DFT results

r2SCAN ΔSCF on r2SCAN+rVV10 geometries gives a C atom (bonded to 2 O and C, and to Si of the surface) of intact adsorbed CF3COOH on clean (001) face of TiSi<sub>2</sub> in the C54 structure (0.64 nm⁻² coverage) (remark: not checked against measurements; the thin slab distorts; the surface is metastable, as it has a lower form) a C 1s binding energy shift with respect to C bound to 2 O and another C in gaseous CF<sub>3</sub>COOH (adsorbate-free surface's work function added) of -4.92 eV, a C 1s XPS shift, initial-state part (ref. C bonded to 2 O and 1 C in CF<sub>3</sub>COOH gas, Φ of adsorbate-free surface added) of -1.24 eV and a screening contribution to the C 1s binding energy shift with respect to C bound to 2 O and C in gaseous CF<sub>3</sub>COOH (adsorbate-free surface work function added) of -3.68 eV.
RPBE//r2SCAN+rVV10 predicts that the etch step (*O)3Si(OH) + HF(g) → (*O)2SiF(OH) + *OH (HF breaking the Si-O back bond, with a neighbouring group of the surface as the proton's relay) on amorphous SiO<sub>2</sub> terminated with free OH groups at 1.4 per nm² (at the Si atom initially coordinated to four O atoms at 1.62, 1.63, 1.65 and 1.66 Å, breaking the 1.63 Å bond, 1.45 nm² supercell) (remark: r2SCAN+rVV10 missed its lab check on barriers; one patch of a glass that a learned potential made; one site of one small amorphous model; other bonds change too; the surface is metastable, as it has a lower form) has a barrier height ΔE‡ above the adsorbed pre-reaction complex of 1.62 eV, a barrier height relative to the separated reactants of 1.56 eV and a reverse barrier of 2.30 eV.
r2SCAN-D4//ωB97X-D3(BJ) predicts that the appearance of Cl⁺ from gaseous WOCl<sub>3</sub> under electron impact (co-products: WOCl<sub>2</sub> + 2 e⁻) (remark: not checked against measurements; a ground state's spin is unsure) has a thermodynamic threshold energy at 0 K of 16.95 eV.
PBEsol on r2SCAN geometries predicts that an Co atom inserted into amorphous SiO<sub>2</sub> (charge state +1, E<sub>F</sub> at midgap, averaged over the lowest-energy site of each cell) (remark: not checked against measurements; a learned potential made the glass) has an insertion energy relative to bulk Co of 3.55 eV and a solution energy relative to a free Co atom of -2.27 eV.
HSE06 predicts that the N_O defect in a-Ga-Zn-O (Ga/Zn = 5/1) (O site originally coordinated by three Ga atoms at 1.81, 1.87 and 1.96 Å) (remark: a learned potential made the glass; not checked against measurements, and a related check on crystals missed; a single hole may be bound too weakly; one site in one model) has an effective correlation energy U of -0.02 eV.
optB88-vdW on rev-vdW-DF2 geometries predicts that an ordered monolayer of the carboxylic acid C11H5F17O2 (R-COOH → RCOO* + H*, R = 1H,1H,2H,2H-perfluorodecyl, H* on a surface anion) on bare Cu2O(111) (2.15 molecules per nm², 2 per cell) (remark: not checked against measurements; a non-stoichiometric surface may be more stable; protons moved, so the layer isn't quite the equation's product; includes a rearrangement of the surface) has a monolayer formation energy per molecule from the uncoated substrate and the vapor (negative values favorable) of -2.62 eV.
B2GP-PLYP-D3(BJ)//ωB97X-D3(BJ) gives the dissociation of gaseous Ru(CO)<sub>2</sub>(PF<sub>3</sub>) into Ru(CO)(PF<sub>3</sub>) and CO (remark: not checked against measurements; a ground state's spin is unsure) a bond dissociation energy (BDE) at 0 K of 1.78 eV.
HSE06 on r2SCAN geometries predicts that an In atom (bonded to 6 O; 2.73 Å from the defect) at interstitial H (charge -1; as a hydroxyl; nearest metals Zn at 2.7 Å, In at 2.7 Å, Ga at 3.0 Å, Ga at 3.1 Å and In at 3.2 Å) in amorphous InGaZnO4 of low density (5.24 g/cm³) (remark: such values missed their lab check, which had only other elements; a learned potential made the glass; metals trap two of the electrons, and in HSE06 such forms are almost never as stable as charge +1; includes a lasting rearrangement of the glass) has a ¹¹⁵In nuclear quadrupole coupling constant (C_Q) of 307 MHz.
LC-ωPBE-D3(BJ)/SMD//B3LYP-D4 gives the Ge-Ge bond-breaking step in germanium etching by aqueous F⁻ (cluster model GeF<sub>3</sub>-GeH<sub>3</sub>) (explicit solvation by 3 further H2O, 1 mol dm⁻³ etchant, by an associative mechanism) (remark: this method missed its lab check; ωB97M-V's barriers for Ge and SiGe are far above those from measured etch rates) an activation free energy at 25 °C (largest rise from the reactants or any earlier minimum) of 154.1 kJ/mol and a decadic logarithm of the Eyring–Polanyi rate per bond in s⁻¹ at 25 °C with etchant at 1 mol dm⁻³ of -14.2.
PBEsol + Landauer transport gives the Σ9 (114)[1-10] symmetric tilt grain boundary in rock-salt TiC (remark: the same calculation in r2SCAN missed its lab check on pure metals' clean boundaries) a specific resistance of 8.87 fΩ m², an average electron reflection coefficient of 73.7 % and an areal Landauer conductance of 0.08308 ×10¹⁵ S/m².
r²SCAN predicts that potarite (PdHg) (P4/mmm) (DFT-r2SCAN optimised crystal structure) has an areal ballistic conductance for transport normal to the (001) plane of 0.751 ×10¹⁵ S/m², an areal ballistic conductance for transport normal to the (100) plane of 0.592 ×10¹⁵ S/m², an areal ballistic conductance for transport normal to the (110) plane of 0.493 ×10¹⁵ S/m², an areal ballistic conductance for transport normal to the (101) plane of 0.590 ×10¹⁵ S/m² and an areal ballistic conductance for transport normal to the (111) plane of 0.577 ×10¹⁵ S/m².
r2SCAN+rVV10 predicts that wurtzite GaN doped with 33.3% Sc on the cation sites (uniform switching path through layered-hexagonal, (0001) film, ε<sub>biax</sub> = -3%, one quasirandom Ga<sub>32</sub>Sc<sub>16</sub>N<sub>48</sub> cell) (remark: this method missed its lab check; real films switch at far lower fields) has an intrinsic coercive field from the maximum slope of the switching path, forward of 40.0 MV/cm and a backward intrinsic coercive field (maximum-slope estimate from the switching path) of 42.3 MV/cm.